Computed values

Formula, Symmetry, Case, Method, Remark, Result
Ba2TlNbO6, No. 87, -, HSE06, -, calculated width of the largest electronic gap close to EF 3.636 eV; calculated electronic gap between occupied and empty levels 3.636 eV
Na2SrSnI6, No. 146, "neutral vacant Sr site, calculated in a cell of 40 atoms", HSE06, -, calculated width of the largest electronic gap close to EF 2.891 eV; net magnetic moment of the simulation cell (spin only) 2 Bohr magnetons; largest on-site spin moment 0.154 Bohr magnetons
CdZn2S3, R3m, "Sb substituting for Zn (site 1 of 2), 1 in 8", B1WC, -, calculated width of the largest electronic gap close to EF 0.630 eV; calculated electronic gap between occupied and empty levels 0.477 eV; net magnetic moment of the simulation cell (spin only) 0.999 Bohr magnetons; largest on-site spin moment 0.466 Bohr magnetons
MgRhF6, No. 148, -, HSEsol, doubtful, calculated width of the largest electronic gap close to EF 2.055 eV